First-principles data

crystal, case, method, Hirshfeld charge of the rhodium atom [e], total Hirshfeld charge of the cyclopentadienyl group [e], Hirshfeld partial charge on the carbonyl (CO) ligand [e], PF3 ligand charge (Hirshfeld) [e], Hirshfeld spin on Rh, sum of Hirshfeld atomic spin populations over the Cp ligand
gaseous RhCp(CO)(PF3)⁺, "doublet, cation of: carbonyl(cyclopentadienyl)(trifluorophosphine)rhodium", ωB97X-D3(BJ), 0.32, 0.34, 0.12, 0.22, 0.59, 0.30